{"compound": "non-crystalline InGaZnO₄", "system": "O atom (neighbours Ga at 1.86 Å (which has 4 O), Ga at 1.96 Å (5 O), Zn at 2.09 Å (4 O), In at 2.61 Å (5 O); 3.42 Å from the defect) at an O vacancy holding two H (charge +1; as H2; the missing O was bonded to 2 In and 1 Ga; nearest metals In at 2.1 Å, Ga at 2.3 Å, In at 3.0 Å, Ga at 3.7 Å and Ga at 3.8 Å)", "method": "DFT (r2SCAN)", "remark": "not checked against measurements; a learned potential made the glass; it may ionize in a larger cell; this form is never the stable one in HSE06", "contact hyperfine parameter for O-17 [MHz]": -69.3, "¹⁷O hyperfine tensor eigenvalue closest to zero [MHz]": -63.8, "principal ¹⁷O hyperfine coupling constant of intermediate magnitude [MHz]": -63.9, "principal ¹⁷O hyperfine coupling constant of largest magnitude [MHz]": -80.0}
{"compound": "amorphous ternary oxide containing gallium and zinc in a mole ratio of 5 to 1", "system": "O atom (neighbours Ga at 1.89 Å (which has 5 O), Ga at 1.91 Å (3 O), Ga at 2.03 Å (5 O), Zn at 2.38 Å (5 O); 2.5 Å from the defect) at an O vacancy holding two H (charge +1; as H2; the missing O was bonded to 3 Ga; nearest metals Ga at 1.7 Å, Ga at 2.6 Å, Ga at 2.8 Å, Ga at 2.9 Å and Ga at 3.4 Å)", "method": "LAK on r²SCAN geometries", "remark": "not checked against measurements; a learned potential made the glass; this form is never the stable one in HSE06", "contact hyperfine parameter for O-17 [MHz]": -66.2, "¹⁷O hyperfine tensor eigenvalue closest to zero [MHz]": -56.0, "principal ¹⁷O hyperfine coupling constant of intermediate magnitude [MHz]": -56.6, "principal ¹⁷O hyperfine coupling constant of largest magnitude [MHz]": -86.1}
{"compound": "amorphous ternary oxide containing indium and gallium in a mole ratio of 1 to 1", "system": "O atom (neighbours Ga at 1.84 Å (which has 4 O), In at 2.05 Å (3 O), In at 2.19 Å (5 O); 1.9 Å from the defect) at an O vacancy holding one H (charge 0; as H on metal; the missing O was bonded to 3 In and 1 Ga; nearest metals In at 1.6 Å, Ga at 2.2 Å, In at 2.3 Å, In at 3.3 Å and Ga at 3.6 Å)", "method": "DFT (r2SCAN)", "remark": "not checked against measurements; a learned potential made the glass; this form is never the stable one in HSE06", "contact hyperfine parameter for O-17 [MHz]": -36.5, "¹⁷O hyperfine tensor eigenvalue closest to zero [MHz]": -22.0, "principal ¹⁷O hyperfine coupling constant of intermediate magnitude [MHz]": -22.2, "principal ¹⁷O hyperfine coupling constant of largest magnitude [MHz]": -65.3}
{"compound": "amorphous ternary oxide containing gallium and zinc in a mole ratio of 1 to 5", "system": "O atom (neighbours Zn at 1.91 Å (which has 4 O), Zn at 1.96 Å (4 O), Zn at 2.01 Å (4 O), Zn at 2.02 Å (4 O); 3.06 Å from the defect) at an O vacancy (charge +1; the missing O was bonded to 4 Zn; nearest metals Zn at 2.0 Å, Zn at 2.0 Å, Zn at 2.1 Å, Zn at 2.2 Å and Zn at 2.8 Å)", "method": "DFT (r2SCAN)", "remark": "not checked against measurements; a learned potential made the glass; it may ionize in a larger cell; this form is never the stable one in HSE06", "contact hyperfine parameter for O-17 [MHz]": -50.3, "¹⁷O hyperfine tensor eigenvalue closest to zero [MHz]": -44.1, "principal ¹⁷O hyperfine coupling constant of intermediate magnitude [MHz]": -44.2, "principal ¹⁷O hyperfine coupling constant of largest magnitude [MHz]": -62.5}
{"compound": "amorphous indium gallium zinc oxide with an atomic ratio of In:Ga:Zn = 2:1:1", "system": "O atom (neighbours Ga at 1.98 Å (which has 4 O), Zn at 2.02 Å (3 O), In at 2.17 Å (5 O), In at 2.25 Å (6 O); 2.52 Å from the defect) at an O vacancy (charge +1; the missing O was bonded to 2 In and 2 Zn; nearest metals Zn at 1.9 Å, Zn at 2.0 Å, In at 2.4 Å, In at 2.5 Å and Ga at 3.3 Å)", "method": "HSE06 on r²SCAN geometries", "remark": "not checked against measurements; a learned potential made the glass; it may ionize in a larger cell; this form is never the stable one in HSE06", "contact hyperfine parameter for O-17 [MHz]": -91.0, "¹⁷O hyperfine tensor eigenvalue closest to zero [MHz]": -84.0, "principal ¹⁷O hyperfine coupling constant of intermediate magnitude [MHz]": -85.0, "principal ¹⁷O hyperfine coupling constant of largest magnitude [MHz]": -104}
{"compound": "amorphous indium gallium zinc oxide with an atomic ratio of In:Ga:Zn = 3:2:1", "system": "O atom (neighbours Ga at 1.88 Å (which has 4 O), In at 2.30 Å (6 O), In at 2.36 Å (6 O), In at 2.54 Å (6 O); H at 2.13 Å; 2.13 Å from the defect) at interstitial H (charge 0; as H on metal; nearest metals Ga at 1.9 Å, In at 2.4 Å, In at 2.5 Å, In at 2.6 Å and Ga at 2.9 Å)", "method": "LAK on r²SCAN geometries", "remark": "a learned potential made the glass; this form is never the stable one in HSE06", "contact hyperfine parameter for O-17 [MHz]": -45.0, "¹⁷O hyperfine tensor eigenvalue closest to zero [MHz]": -12.0, "principal ¹⁷O hyperfine coupling constant of intermediate magnitude [MHz]": -13.0, "principal ¹⁷O hyperfine coupling constant of largest magnitude [MHz]": -110}
{"compound": "amorphous indium gallium zinc oxide with an atomic ratio of In:Ga:Zn = 1:1:2", "system": "O atom (neighbours Ga at 1.81 Å (which has 3 O), In at 2.07 Å (5 O), In at 2.16 Å (5 O); 2.71 Å from the defect) at an O vacancy (charge +1; the missing O was bonded to 1 In and 2 Ga; nearest metals Ga at 1.8 Å, In at 2.3 Å, Ga at 3.0 Å, Zn at 3.1 Å and Ga at 3.4 Å)", "method": "DFT (r2SCAN)", "remark": "not checked against measurements; a learned potential made the glass; it may ionize in a larger cell; this form is never the stable one in HSE06", "contact hyperfine parameter for O-17 [MHz]": -101, "¹⁷O hyperfine tensor eigenvalue closest to zero [MHz]": -88.0, "principal ¹⁷O hyperfine coupling constant of intermediate magnitude [MHz]": -89.0, "principal ¹⁷O hyperfine coupling constant of largest magnitude [MHz]": -125}
{"compound": "amorphous ternary oxide containing indium and zinc in a mole ratio of 1 to 1", "system": "O atom (neighbours Zn at 2.01 Å (which has 4 O), Zn at 2.03 Å (4 O), Zn at 2.09 Å (4 O), In at 2.24 Å (5 O); 2.35 Å from the defect) at interstitial H (charge 0; as H on metal; nearest metals Zn at 1.8 Å, Zn at 1.8 Å, Zn at 2.9 Å, Zn at 3.1 Å and In at 3.6 Å)", "method": "LAK on r²SCAN geometries", "remark": "a learned potential made the glass; this form is never the stable one in HSE06", "contact hyperfine parameter for O-17 [MHz]": -60.0, "¹⁷O hyperfine tensor eigenvalue closest to zero [MHz]": -26.0, "principal ¹⁷O hyperfine coupling constant of intermediate magnitude [MHz]": -27.0, "principal ¹⁷O hyperfine coupling constant of largest magnitude [MHz]": -126}
{"compound": "amorphous Ga2O3", "system": "O atom (neighbours Ga at 1.80 Å (which has 4 O), Ga at 1.81 Å (5 O), Ga at 1.93 Å (5 O); H at 2.21 Å; 2.21 Å from the defect) at interstitial H (charge 0; as H on metal; nearest metals Ga at 1.8 Å, Ga at 2.2 Å, Ga at 2.6 Å, Ga at 2.8 Å and Ga at 3.4 Å)", "method": "DFT (r2SCAN)", "remark": "a learned potential made the glass; this form is never the stable one in HSE06", "contact hyperfine parameter for O-17 [MHz]": -29.6, "¹⁷O hyperfine tensor eigenvalue closest to zero [MHz]": -20.7, "principal ¹⁷O hyperfine coupling constant of intermediate magnitude [MHz]": -20.8, "principal ¹⁷O hyperfine coupling constant of largest magnitude [MHz]": -47.3}
{"compound": "amorphous In-Ga-Zn oxide (In:Ga:Zn = 1:3:2)", "system": "O atom (neighbours Ga at 1.84 Å (which has 4 O), Ga at 1.87 Å (3 O), Zn at 2.00 Å (4 O); 2.95 Å from the defect) at an O vacancy (charge +1; the missing O was bonded to 2 Ga and 2 Zn; nearest metals Zn at 1.4 Å, Ga at 1.8 Å, Zn at 2.3 Å, Ga at 2.3 Å and Ga at 3.4 Å)", "method": "DFT (r2SCAN)", "remark": "not checked against measurements; a learned potential made the glass; this form is never the stable one in HSE06", "contact hyperfine parameter for O-17 [MHz]": -47.0, "¹⁷O hyperfine tensor eigenvalue closest to zero [MHz]": -36.5, "principal ¹⁷O hyperfine coupling constant of intermediate magnitude [MHz]": -36.8, "principal ¹⁷O hyperfine coupling constant of largest magnitude [MHz]": -67.7}
{"compound": "amorphous indium gallium zinc oxide with an atomic ratio of In:Ga:Zn = 2:3:1", "system": "O atom (neighbours Ga at 2.05 Å (which has 5 O), In at 2.14 Å (5 O), In at 2.16 Å (6 O), In at 2.25 Å (4 O); 5.12 Å from the defect) at an O vacancy holding one H (charge 0; as H on metal; the missing O was bonded to 1 In and 2 Ga; nearest metals In at 2.0 Å, Zn at 2.2 Å, In at 3.1 Å, Ga at 3.2 Å and Ga at 3.2 Å)", "method": "HSE06 on r²SCAN geometries", "remark": "not checked against measurements; a learned potential made the glass; this form is never the stable one in HSE06", "contact hyperfine parameter for O-17 [MHz]": -70.2, "¹⁷O hyperfine tensor eigenvalue closest to zero [MHz]": -57.6, "principal ¹⁷O hyperfine coupling constant of intermediate magnitude [MHz]": -57.7, "principal ¹⁷O hyperfine coupling constant of largest magnitude [MHz]": -95.2}
{"compound": "amorphous indium gallium zinc oxide with an atomic ratio of In:Ga:Zn = 3:1:2", "system": "O atom (neighbours Zn at 2.00 Å (which has 4 O), Zn at 2.05 Å (4 O), In at 2.14 Å (5 O), In at 2.29 Å (4 O); 2.5 Å from the defect) at an O vacancy (charge +1; the missing O was bonded to 3 In and 1 Ga; nearest metals In at 2.0 Å, In at 2.2 Å, In at 2.3 Å, Ga at 2.9 Å and Zn at 3.2 Å)", "method": "LAK on r²SCAN geometries", "remark": "not checked against measurements; a learned potential made the glass; this form is never the stable one in HSE06", "contact hyperfine parameter for O-17 [MHz]": -86.0, "¹⁷O hyperfine tensor eigenvalue closest to zero [MHz]": -69.0, "principal ¹⁷O hyperfine coupling constant of intermediate magnitude [MHz]": -69.0, "principal ¹⁷O hyperfine coupling constant of largest magnitude [MHz]": -118}
{"compound": "amorphous indium gallium zinc oxide with an atomic ratio of In:Ga:Zn = 5:1:6", "system": "O atom (neighbours Zn at 1.99 Å (which has 4 O), In at 2.09 Å (4 O), In at 2.19 Å (5 O), Zn at 2.24 Å (5 O); 2.83 Å from the defect) at an O vacancy (charge +1; the missing O was bonded to 2 In, 1 Ga and 1 Zn; nearest metals Ga at 1.8 Å, In at 2.0 Å, Zn at 2.4 Å, In at 2.7 Å and In at 3.6 Å)", "method": "DFT (r2SCAN)", "remark": "not checked against measurements; a learned potential made the glass; this form is never the stable one in HSE06", "contact hyperfine parameter for O-17 [MHz]": -26.7, "¹⁷O hyperfine tensor eigenvalue closest to zero [MHz]": -16.3, "principal ¹⁷O hyperfine coupling constant of intermediate magnitude [MHz]": -16.4, "principal ¹⁷O hyperfine coupling constant of largest magnitude [MHz]": -47.3}
{"compound": "amorphous In-Ga oxide (In:Ga = 1:2)", "system": "O atom (neighbours Ga at 1.89 Å (which has 4 O), Ga at 1.94 Å (3 O), In at 2.23 Å (5 O), In at 2.24 Å (6 O); 2.74 Å from the defect) at an O vacancy (charge +1; the missing O was bonded to 3 Ga; nearest metals Ga at 1.8 Å, Ga at 2.3 Å, Ga at 2.7 Å, Ga at 2.9 Å and Ga at 3.0 Å)", "method": "DFT (r2SCAN)", "remark": "not checked against measurements; a learned potential made the glass; it may ionize in a larger cell; this form is never the stable one in HSE06", "contact hyperfine parameter for O-17 [MHz]": -69.6, "¹⁷O hyperfine tensor eigenvalue closest to zero [MHz]": -62.0, "principal ¹⁷O hyperfine coupling constant of intermediate magnitude [MHz]": -62.2, "principal ¹⁷O hyperfine coupling constant of largest magnitude [MHz]": -84.6}
{"compound": "amorphous ternary oxide containing indium and zinc in a mole ratio of 1 to 3", "system": "O atom (neighbours Zn at 1.90 Å (which has 3 O), Zn at 1.96 Å (4 O), Zn at 2.07 Å (4 O), In at 2.23 Å (6 O); 2.18 Å from the defect) at an O vacancy (charge +1; the missing O was bonded to 1 In and 3 Zn; nearest metals Zn at 1.9 Å, Zn at 2.0 Å, Zn at 2.1 Å, In at 2.2 Å and Zn at 3.1 Å)", "method": "HSE06 on r²SCAN geometries", "remark": "not checked against measurements; a learned potential made the glass; it may ionize in a larger cell; this form is never the stable one in HSE06", "contact hyperfine parameter for O-17 [MHz]": -43.8, "¹⁷O hyperfine tensor eigenvalue closest to zero [MHz]": -33.4, "principal ¹⁷O hyperfine coupling constant of intermediate magnitude [MHz]": -34.1, "principal ¹⁷O hyperfine coupling constant of largest magnitude [MHz]": -64.0}
{"compound": "amorphous indium gallium zinc oxide with an atomic ratio of In:Ga:Zn = 1:2:1", "system": "O atom (neighbours Ga at 1.86 Å (which has 3 O), Ga at 1.95 Å (4 O), In at 2.16 Å (5 O); 1.93 Å from the defect) at an O vacancy holding one H (charge 0; as H on metal; the missing O was bonded to 1 In, 1 Ga and 1 Zn; nearest metals In at 2.0 Å, Zn at 2.1 Å, Ga at 2.5 Å, Ga at 3.2 Å and Zn at 3.5 Å)", "method": "HSE06 on r²SCAN geometries", "remark": "not checked against measurements; a learned potential made the glass; this form is never the stable one in HSE06", "contact hyperfine parameter for O-17 [MHz]": -26.3, "¹⁷O hyperfine tensor eigenvalue closest to zero [MHz]": -12.3, "principal ¹⁷O hyperfine coupling constant of intermediate magnitude [MHz]": -12.9, "principal ¹⁷O hyperfine coupling constant of largest magnitude [MHz]": -53.5}
{"compound": "amorphous ternary oxide containing gallium and zinc in a mole ratio of 1 to 1", "system": "O atom (neighbours Ga at 1.86 Å (which has 4 O), Ga at 1.86 Å (3 O), Zn at 2.00 Å (4 O); 2.9 Å from the defect) at an O vacancy (charge +1; the missing O was bonded to 2 Ga and 1 Zn; nearest metals Ga at 1.7 Å, Ga at 1.9 Å, Zn at 2.6 Å, Zn at 2.8 Å and Ga at 3.3 Å)", "method": "HSE06 on r²SCAN geometries", "remark": "not checked against measurements; a learned potential made the glass; it may ionize in a larger cell; this form is never the stable one in HSE06", "contact hyperfine parameter for O-17 [MHz]": -82.0, "¹⁷O hyperfine tensor eigenvalue closest to zero [MHz]": -67.0, "principal ¹⁷O hyperfine coupling constant of intermediate magnitude [MHz]": -68.0, "principal ¹⁷O hyperfine coupling constant of largest magnitude [MHz]": -112}
{"compound": "amorphous In-Ga oxide (In:Ga = 2:1)", "system": "O atom (neighbours In at 2.14 Å (which has 3 O), In at 2.17 Å (6 O), In at 2.18 Å (5 O), In at 2.41 Å (6 O); 2.83 Å from the defect) at an O vacancy holding one H (charge 0; as H on metal; the missing O was bonded to 2 In and 2 Ga; nearest metals Ga at 1.9 Å, Ga at 2.1 Å, In at 2.2 Å, In at 2.6 Å and Ga at 3.4 Å)", "method": "HSE06 on r²SCAN geometries", "remark": "not checked against measurements; a learned potential made the glass; it may ionize in a larger cell; this form is never the stable one in HSE06", "contact hyperfine parameter for O-17 [MHz]": -90.0, "¹⁷O hyperfine tensor eigenvalue closest to zero [MHz]": -75.0, "principal ¹⁷O hyperfine coupling constant of intermediate magnitude [MHz]": -75.0, "principal ¹⁷O hyperfine coupling constant of largest magnitude [MHz]": -120}
{"compound": "amorphous ternary oxide containing indium and gallium in a mole ratio of 1 to 5", "system": "O atom (neighbours Ga at 1.91 Å (which has 4 O), Ga at 1.97 Å (4 O), Ga at 2.10 Å (4 O); 1.66 Å from the defect) at an O vacancy (charge +1; the missing O was bonded to 3 Ga; nearest metals Ga at 1.8 Å, Ga at 1.8 Å, Ga at 2.0 Å, Ga at 3.3 Å and Ga at 3.5 Å)", "method": "LAK on r²SCAN geometries", "remark": "not checked against measurements; a learned potential made the glass; this form is never the stable one in HSE06", "contact hyperfine parameter for O-17 [MHz]": -97.0, "¹⁷O hyperfine tensor eigenvalue closest to zero [MHz]": -87.0, "principal ¹⁷O hyperfine coupling constant of intermediate magnitude [MHz]": -87.0, "principal ¹⁷O hyperfine coupling constant of largest magnitude [MHz]": -117}
{"compound": "amorphous In-Ga-Zn oxide (In:Ga:Zn = 4:2:3)", "system": "O atom (neighbours Zn at 2.02 Å (which has 4 O), Zn at 2.07 Å (4 O), In at 2.16 Å (4 O), In at 2.19 Å (5 O); 2.82 Å from the defect) at an O vacancy (charge +1; the missing O was bonded to 2 In and 2 Zn; nearest metals In at 2.0 Å, Zn at 2.2 Å, Zn at 2.6 Å, In at 3.2 Å and In at 3.5 Å)", "method": "DFT (r2SCAN)", "remark": "not checked against measurements; a learned potential made the glass; it may ionize in a larger cell; this form is never the stable one in HSE06", "contact hyperfine parameter for O-17 [MHz]": -101, "¹⁷O hyperfine tensor eigenvalue closest to zero [MHz]": -90.0, "principal ¹⁷O hyperfine coupling constant of intermediate magnitude [MHz]": -90.0, "principal ¹⁷O hyperfine coupling constant of largest magnitude [MHz]": -122}
{"compound": "amorphous indium gallium zinc oxide with an atomic ratio of In:Ga:Zn = 4:1:1", "system": "O atom (neighbours In at 2.08 Å (which has 4 O), In at 2.11 Å (6 O), Zn at 2.11 Å (4 O), In at 2.25 Å (6 O); 2.93 Å from the defect) at an O vacancy holding one H (charge 0; as H on metal; the missing O was bonded to 3 In and 1 Ga; nearest metals In at 1.8 Å, In at 1.9 Å, In at 2.5 Å, In at 3.3 Å and In at 3.4 Å)", "method": "DFT (r2SCAN)", "remark": "not checked against measurements; a learned potential made the glass; it may ionize in a larger cell; this form is never the stable one in HSE06", "contact hyperfine parameter for O-17 [MHz]": -65.0, "¹⁷O hyperfine tensor eigenvalue closest to zero [MHz]": -50.0, "principal ¹⁷O hyperfine coupling constant of intermediate magnitude [MHz]": -50.0, "principal ¹⁷O hyperfine coupling constant of largest magnitude [MHz]": -96.0}
{"compound": "amorphous ternary oxide containing gallium and zinc in a mole ratio of 1 to 2", "system": "O atom (neighbours Zn at 1.95 Å (which has 4 O), Zn at 1.96 Å (3 O), Zn at 1.97 Å (4 O), Zn at 2.00 Å (4 O); 3.31 Å from the defect) at an O vacancy (charge +1; the missing O was bonded to 4 Zn; nearest metals Zn at 1.7 Å, Zn at 2.1 Å, Zn at 2.1 Å, Zn at 2.6 Å and Zn at 3.2 Å)", "method": "LAK on r²SCAN geometries", "remark": "not checked against measurements; a learned potential made the glass; this form is never the stable one in HSE06", "contact hyperfine parameter for O-17 [MHz]": -42.4, "¹⁷O hyperfine tensor eigenvalue closest to zero [MHz]": -35.6, "principal ¹⁷O hyperfine coupling constant of intermediate magnitude [MHz]": -35.8, "principal ¹⁷O hyperfine coupling constant of largest magnitude [MHz]": -55.9}
{"compound": "amorphous In-Ga-Zn oxide (In:Ga:Zn = 1:3:6)", "system": "O atom (neighbours Zn at 1.89 Å (which has 4 O), Ga at 1.93 Å (3 O), Zn at 2.10 Å (4 O), Zn at 2.11 Å (5 O); 3.66 Å from the defect) at an O vacancy holding one H (charge 0; as H on metal; the missing O was bonded to 2 Ga and 1 Zn; nearest metals Ga at 1.8 Å, Zn at 2.0 Å, Ga at 2.4 Å, Zn at 2.5 Å and Zn at 3.1 Å)", "method": "LAK on r²SCAN geometries", "remark": "not checked against measurements; a learned potential made the glass; it may ionize in a larger cell; this form is never the stable one in HSE06", "contact hyperfine parameter for O-17 [MHz]": -56.5, "¹⁷O hyperfine tensor eigenvalue closest to zero [MHz]": -44.4, "principal ¹⁷O hyperfine coupling constant of intermediate magnitude [MHz]": -44.9, "principal ¹⁷O hyperfine coupling constant of largest magnitude [MHz]": -80.1}
{"compound": "amorphous indium gallium zinc oxide with an atomic ratio of In:Ga:Zn = 2:1:2", "system": "O atom (neighbours Zn at 1.97 Å (which has 4 O), Ga at 2.02 Å (5 O), In at 2.13 Å (5 O), In at 2.17 Å (4 O); 3.69 Å from the defect) at an O vacancy (charge +1; the missing O was bonded to 2 In and 2 Zn; nearest metals In at 2.3 Å, In at 2.3 Å, Zn at 2.7 Å, Zn at 3.1 Å and In at 3.7 Å)", "method": "DFT (r2SCAN)", "remark": "not checked against measurements; a learned potential made the glass; it may ionize in a larger cell; this form is never the stable one in HSE06", "contact hyperfine parameter for O-17 [MHz]": -47.4, "¹⁷O hyperfine tensor eigenvalue closest to zero [MHz]": -42.0, "principal ¹⁷O hyperfine coupling constant of intermediate magnitude [MHz]": -42.2, "principal ¹⁷O hyperfine coupling constant of largest magnitude [MHz]": -57.9}
{"compound": "amorphous indium gallium zinc oxide with an atomic ratio of In:Ga:Zn = 1:1:4", "system": "O atom (neighbours Ga at 1.87 Å (which has 4 O), Zn at 1.97 Å (3 O), Zn at 2.02 Å (4 O), Zn at 2.10 Å (5 O); 2.85 Å from the defect) at an O vacancy (charge +1; the missing O was bonded to 1 In and 3 Zn; nearest metals Zn at 1.7 Å, Zn at 1.9 Å, In at 2.1 Å, Zn at 2.5 Å and Ga at 3.6 Å)", "method": "LAK on r²SCAN geometries", "remark": "not checked against measurements; a learned potential made the glass; it may ionize in a larger cell; this form is never the stable one in HSE06", "contact hyperfine parameter for O-17 [MHz]": -45.3, "¹⁷O hyperfine tensor eigenvalue closest to zero [MHz]": -37.2, "principal ¹⁷O hyperfine coupling constant of intermediate magnitude [MHz]": -37.3, "principal ¹⁷O hyperfine coupling constant of largest magnitude [MHz]": -61.4}
{"compound": "amorphous ternary oxide containing indium and zinc in a mole ratio of 1 to 5", "system": "O atom (neighbours Zn at 2.00 Å (which has 4 O), Zn at 2.01 Å (4 O), In at 2.14 Å (5 O), In at 2.21 Å (4 O); 2.61 Å from the defect) at an O vacancy (charge +1; the missing O was bonded to 2 In and 2 Zn; nearest metals In at 2.0 Å, Zn at 2.1 Å, In at 2.5 Å, Zn at 2.6 Å and Zn at 3.4 Å)", "method": "LAK on r²SCAN geometries", "remark": "not checked against measurements; a learned potential made the glass; it may ionize in a larger cell; this form is never the stable one in HSE06", "contact hyperfine parameter for O-17 [MHz]": -67.5, "¹⁷O hyperfine tensor eigenvalue closest to zero [MHz]": -56.8, "principal ¹⁷O hyperfine coupling constant of intermediate magnitude [MHz]": -57.1, "principal ¹⁷O hyperfine coupling constant of largest magnitude [MHz]": -88.7}